crystal & symmetry & system & method & mean outward relaxation of the nearest neighbours around the defect [Å] & maximum change in position of a host atom [Å] \\
\hline
TlRbC$_2$O$_6$ & R$\bar{3}$, No. 148 & $\mathrm{Vac_{C}}^{0}$ center, supercell size: 30 atoms & HSE & -0.454 & 1.155 \\
SnIn$_2$Ni$_6$Sb & Pmm2, No. 25 & $\mathrm{Vac_{Ni}}^{0}$ center (next to 2 In, 6 Ni, 2 Sb and 1 Sn), supercell size: 30 atoms & r²SCAN & -0.069 & 0.234 \\